Simulation summary

Compound & Case & Method & Remark & Result \\
\hline
N in place of one Al atom 2.7 Å below the Al-terminated γ-TiAl(110) surface & indices of the four-atom cell, N relaxes off the site & RPBE on rescaled rev-vdW-DF2 geometries & the same calculation in rev-vdW-DF2 missed its lab check on pure metals; metastable, as a structure with a displaced host atom lies lower & ΔE_sub (N from NH3(g) − 3/2 H2(g), Al to Al(s)) 1.06 eV; segregation energy E_seg with respect to the same type of site at a depth of 5.5 Å (negative if this site is favoured) -0.13 eV \\
substitutional B at the Zr site 4.6 Å below the Si-terminated ZrSi2(021) surface & axes c < a < b, B relaxes off the site & RPBE on rescaled rev-vdW-DF2 geometries & the same calculation in rev-vdW-DF2 missed its lab check on pure metals; a host atom moved far off its site; metastable, as the impurity lies lower away from the site & ΔE_sub (B from BH3(g) − 3/2 H2(g), Zr to Zr(s)) 4.53 eV \\
substitutional Ru at the Nb site 0.7 Å below the Si-terminated NbSi2(10-12) surface & - & BEEF-vdW on rescaled rev-vdW-DF2 geometries & the same calculation in rev-vdW-DF2 missed its lab check on pure metals & Ru_Nb defect formation energy with chemical potentials from solid Ru and solid Nb -0.25 eV; segregation energy E_seg with respect to the same type of site at a depth of 4.1 Å (negative if this site is favoured) -0.91 eV \\
Cu_Ir in IrAl(110) (Al/Ir-terminated, site depth 2.3 Å) & - & RPBE on rescaled rev-vdW-DF2 geometries & the same calculation in rev-vdW-DF2 missed its lab check on pure metals & Cu_Ir defect formation energy with chemical potentials from solid Cu and solid Ir 1.08 eV; segregation energy E_seg with respect to the same type of site at a depth of 4.4 Å (negative if this site is favoured) -0.39 eV \\
one hafnium atom incorporated on the silicon sublattice in the outermost plane of the silicon-terminated (110) face of Mo3Si & - & r2SCAN+rVV10 on rescaled rev-vdW-DF2 geometries & the same calculation in rev-vdW-DF2 missed its lab check on pure metals & Hf_Si defect formation energy with chemical potentials from solid Hf and solid Si 1.71 eV; segregation energy E_seg with respect to the same type of site at a depth of 3.2 Å (negative if this site is favoured) -0.23 eV \\
Au at an Ta site in a-Ru50Ta50 & mean value over the sites sampled & RPBE on r2SCAN geometries & not checked against measurements; a learned potential made the glass; only 2 sites gave a value & formation energy of the substitutional atom, bulk Au and Ta references 0.70 eV \\
(100) face of molybdenum with one arsenic atom incorporated substitutionally in its first atomic layer & - & BEEF-vdW on rescaled rev-vdW-DF2 geometries & the same calculation in rev-vdW-DF2 missed its lab check on pure metals; run without spin, though it may be magnetic; metastable, as the impurity lies lower away from the site & ΔE_sub (As from AsH3(g) − 3/2 H2(g), Mo to Mo(s)) -2.68 eV; segregation energy E_seg with respect to the same type of site at a depth of 4.6 Å (negative if this site is favoured) -2.76 eV \\
substitutional Zn at the Ru site 4.3 Å below the Al-terminated RuAl(100) surface & - & r2SCAN+rVV10 on rescaled rev-vdW-DF2 geometries & the same calculation in rev-vdW-DF2 missed its lab check on pure metals & Zn_Ru defect formation energy with chemical potentials from solid Zn and solid Ru 0.29 eV \\
Ru_Ni in NiAl(110) (Al/Ni-terminated, site depth 4.2 Å) & - & BEEF-vdW on rescaled rev-vdW-DF2 geometries & the same calculation in rev-vdW-DF2 missed its lab check on pure metals & E_sub (Ru from Ru(s), Ni to FM Ni(s)) -0.05 eV \\
Al-terminated θ-CuAl2(001) slab with one Ge-for-Al substitution in its top atomic layer & - & BEEF-vdW on rescaled rev-vdW-DF2 geometries & the same calculation in rev-vdW-DF2 missed its lab check on pure metals & Ge_Al defect formation energy with chemical potentials from solid Ge and solid Al 0.02 eV \\
Si in place of one W atom 1.2 Å below the Si-terminated tetragonal WSi2(112) surface & optimized geometry has Si off its nominal site & BEEF-vdW on rescaled rev-vdW-DF2 geometries & the same calculation in rev-vdW-DF2 missed its lab check on pure metals & Si_W defect formation energy with chemical potentials from solid Si and solid W 2.80 eV; segregation energy E_seg with respect to the same type of site at a depth of 5.1 Å (negative if this site is favoured) -0.82 eV \\
substitutional Al at a site 1.8 Å below the Cu(100) surface & - & BEEF-vdW on rescaled rev-vdW-DF2 geometries & the same calculation in rev-vdW-DF2 missed its lab check on pure metals & Al_Cu defect formation energy with chemical potentials from solid Al and solid Cu -0.60 eV; segregation energy E_seg with respect to the same type of site at a depth of 5.4 Å (negative if this site is favoured) 0.09 eV \\